Calculated properties

r2SCAN+rVV10 predicts that CsZnP (space group P4/nmm, tetragonal) has a magnetic moment per atom of 0.00 μB per atom.